First-principles data

Q: What does r²SCAN give for FeIr7 in Fm-3m, #225?
A: The ΔE_f is -0.07 eV atom⁻¹.